Task: estimate the PET-OMAD-S (machine-learned potential) result for PbSn₃Au₂Sr₃ (P1) (P1 order with 50% unlike pairs).
Answer: transverse speed of sound in a polycrystal 1.637 km/s and elastic Debye temperature 178.7 K

Task: estimate the r²SCAN result for InPS₃Se (P1).
Answer: transverse speed of sound in a polycrystal 1.925 km/s and elastic Debye temperature 215.2 K

Task: estimate the GGA-PBEsol result for In₃Y₂Ce (P4/mmm).
Answer: transverse speed of sound in a polycrystal 2.038 km/s and elastic Debye temperature 229.6 K

Task: estimate the SevenNet-0 (machine-learned potential) result for GaCuS₂ (Ima2).
Answer: transverse speed of sound in a polycrystal 2.402 km/s and elastic Debye temperature 299.4 K
In the lab, GaCuS2 (I-42d) shows a Debye temperature of 356 K (limit T to 0 K).

Q: What does r²SCAN give for Pd₆MnTi (P4/mmm) (at 10 GPa)?
A: The transverse speed of sound in a polycrystal is 2.773 km/s and the elastic Debye temperature is 383.6 K.

Q: What does HSEsol give for PdTiSi (P-62m)?
A: The transverse speed of sound in a polycrystal is 3.505 km/s and the elastic Debye temperature is 480.3 K.

Task: estimate the PET-MAD-S 1.6+D3(BJ) (machine-learned potential) result for SnZnCl₆ (P3).
Answer: transverse speed of sound in a polycrystal 1.739 km/s and elastic Debye temperature 202.8 K

Q: What does r²SCAN give for Au₂Ta (Immm)?
A: The transverse speed of sound in a polycrystal is 1.875 km/s and the elastic Debye temperature is 243.7 K.

Q: What does GGA-PBEsol give for TiCdCl₆ (R-3)?
A: The transverse speed of sound in a polycrystal is 2.205 km/s and the elastic Debye temperature is 256.4 K.

Q: What does LDA give for MgK₂Cl₂I₂ (I4/mmm)?
A: The transverse speed of sound in a polycrystal is 1.855 km/s and the elastic Debye temperature is 200.0 K.

Task: estimate the GGA-PBEsol result for CuNaSe (Cmme).
Answer: transverse speed of sound in a polycrystal 1.297 km/s and elastic Debye temperature 150.4 K

Task: estimate the r²SCAN result for Fe4Ir2GaSi (P-4m2).
Answer: transverse speed of sound in a polycrystal 2.262 km/s and elastic Debye temperature 326.4 K

Task: estimate the PET-MAD-S 1.6 (machine-learned potential) result for AlTa₂HfC₄ (P1) (P1 order with 58% unlike pairs).
Answer: transverse speed of sound in a polycrystal 3.935 km/s and elastic Debye temperature 580.8 K

Task: estimate the r²SCAN result for Zn₂UP₂O₁₀ (C2/m).
Answer: transverse speed of sound in a polycrystal 2.745 km/s and elastic Debye temperature 391.2 K

Q: What does r²SCAN give for GaAuSTe (Cc)?
A: The transverse speed of sound in a polycrystal is 1.468 km/s and the elastic Debye temperature is 163.7 K.

Q: What does r²SCAN give for Hf2NbMn3 (R-3m)?
A: The transverse speed of sound in a polycrystal is 2.598 km/s and the elastic Debye temperature is 339.6 K.

Task: estimate the PET-OMAD-S (machine-learned potential) result for Ga₃AlPt₄Mg₂ (C2).
Answer: transverse speed of sound in a polycrystal 1.630 km/s and elastic Debye temperature 215.3 K

Q: What does BEEF-vdW give for AuLiSe (Cmcm) (remark: doubtful: it relaxed to a cell whose proportions differ from the given one's by over 8%)?
A: The transverse speed of sound in a polycrystal is 0.986 km/s and the elastic Debye temperature is 112.1 K.

Q: What does GGA-PBEsol give for FeV₂Ti (Immm)?
A: The transverse speed of sound in a polycrystal is 3.623 km/s and the elastic Debye temperature is 517.0 K.

Q: What does PET-OMat-S (machine-learned potential) give for Hg₂Cd₂SeTe₃ (P1)?
A: The transverse speed of sound in a polycrystal is 1.426 km/s and the elastic Debye temperature is 145.6 K.

Q: What does MACE-MPA-0 (machine-learned potential) give for ordered ScAs₀.₅Sb₀.₅ (Imma)?
A: The transverse speed of sound in a polycrystal is 2.959 km/s and the elastic Debye temperature is 342.9 K.

Q: What does r²SCAN give for ScAlGe₂O₇ (C2)?
A: The transverse speed of sound in a polycrystal is 2.809 km/s and the elastic Debye temperature is 421.6 K.

Q: What does PET-OMat-S (machine-learned potential) give for Sc₄SiPS₂ (Cmme)?
A: The transverse speed of sound in a polycrystal is 4.221 km/s and the elastic Debye temperature is 524.3 K.

Task: estimate the PET-MAD-S 1.6 (machine-learned potential) result for MgRbCsI₄ (Cmcm).
Answer: transverse speed of sound in a polycrystal 1.296 km/s and elastic Debye temperature 120.4 K